Simulation summary

| Compound | Functional | Remark | Barrier to pass through the sheet from its deepest site [eV] |
|---|---|---|---|
| lone W atom on a substrate-free pristine 1H-MoSe2 single layer | r2SCAN+rVV10 | not checked against measurements; the top is a crossing of two electronic states; assumes that the spin changes freely; a lower state that displaces an atom of the sheet isn't counted | 1.67 |